formula; space group; theory; bulk modulus [GPa]
Ag2CuAlTe4; I-4, no. 82; PET-MAD-S 1.6 (machine-learned potential); 48